At the r²SCAN level, Y9Mg5Pt4 (P4/mmm) shows a hyperbolic bandwidth of 0.00 eV and an average interband ε₂ between 800 and 2500 nm of 37.
According to r²SCAN, orthorhombic Pt4CuZn8 (#25) has a hyperbolic bandwidth of 0.00 eV and an average interband ε₂ between 800 and 2500 nm of 44.
According to r²SCAN, orthorhombic Sc3IrPd2 (#65) has a hyperbolic bandwidth of 0.00 eV and an average interband ε₂ between 800 and 2500 nm of 27.
According to r²SCAN, orthorhombic TaMnFe (#74) has a hyperbolic bandwidth of 0.00 eV and an average interband ε₂ between 800 and 2500 nm of 38.